Simulation summary

With r²SCAN, we obtain for KLiPdF6 (space group P312) a wavenumber of the lowest-lying optical phonon at the Brillouin zone centre (negative if imaginary) of 89.54 cm-1, a one-third of the trace of the high-frequency dielectric tensor of 2.244, a mean long-wavelength refractive index of 1.498 and a birefringence Δn (ne − no) of -0.072.

With PBEsol, we obtain for aluminium (+2.25% shear strain between [001] and [110]) an intrinsic resistivity at 300 K of 2.4 μΩ·cm. Experiment gives unstrained Al (fcc, Fm-3m) a resistivity of 2.67 μΩ cm (293 K).

With SCAN, we obtain for GaB4P4Sb (space group Imm2) a calculated energy band gap of 0.00 eV.

Calculations on Sr2Ag (space group I4/mmm) with PBEsol yield a V/N of 35.7 A^3/atom.